Computed values

1. K5Bi2Sb2 (C2/m): r2SCAN+rVV10 unscreened plasma frequency along a 0.54 eV, plasma frequency ωp along b 1.87 eV, plasma frequency ωp along c 0.72 eV, ħω_p (largest principal component) 1.87 eV
2. LiLu2Te3 (Immm): r2SCAN+rVV10 unscreened plasma frequency along a 3.81 eV, plasma frequency ωp along b 3.70 eV, plasma frequency ωp along c 2.93 eV, ħω_p (largest principal component) 3.81 eV